Fe on Ga's site with added H near the interface of amorphous SiO2 on amorphous InGaZnO4 (model 2), 4.1 Å into the amorphous InGaZnO4 from interface 1 / r2SCAN (remark: one site in one model; includes a wider rearrangement of the stack; an unsure charge correction; not checked against measurements) / binding energy (positive if bound) relative to interstitial H 5.0 Å into the amorphous InGaZnO4, Fermi level at the VBM of amorphous InGaZnO4: 0.12 eV